LC-ωPBE-D3(BJ)/SMD//B3LYP-D4 gives the aqueous cleavage of the Si-Ge bond of Si(GeH3)(OH)F-GeH3 (a cluster model of SiGe) by HF (3 further explicit waters, etchant at 1 mol/L, associative path) (remark: this method missed its lab check; in ωB97M-V/SMD it lies below a neighboring minimum, so is no barrier from that side) a Gibbs free energy of TS3 (2 H transfers) relative to the separated reactants at 25 °C of 54.3 kJ mol⁻¹.
ωB97M-V/C-PCM//B3LYP-D4 gives H3O⁺-promoted hydrolysis in water of the Ge-O bond in GeF3-OSi(OH)3, a cluster model of germanium silicate (3 further explicit waters, etchant at 1 mol/L, associative path) (remark: this method missed its lab check; in ωB97M-V/SMD it lies below a neighboring minimum, so is no barrier from that side) a G(TS3, H transfer) − G(isolated reactants) at 25 °C of -5.1 kJ mol⁻¹.
PBE0-D3(BJ)/SMD//B3LYP-D4 gives the aqueous cleavage of the Si-O bond of Si-OH at a corner of the cage Si4O6, whose other corners bear H (a cluster model of SiO2) by HF (3 further explicit waters, etchant at 1 mol/L, associative path) (remark: this method missed its lab check) a Gibbs free energy change from the isolated reactants to transition state 3 (silicon–oxygen bond scission) at 25 °C of 43.0 kJ mol⁻¹.
r2SCAN-D4/SMD//B3LYP-D4 gives the wet-etch step in which aqueous HF2⁻ and NH4⁺ together break the Si-O bond of the SiO2 model Si(OSiH3)2(OH)-OH (3 further explicit waters, etchant at 1 mol/L, its parts already together, associative path) (remark: this method missed its lab check) a Gibbs free energy change from the isolated reactants to transition state 3 (silicon–oxygen bond scission) at 25 °C of 30.5 kJ mol⁻¹ and a ΔG_PC relative to isolated reactants (T = 25 °C) of 8.4 kJ mol⁻¹.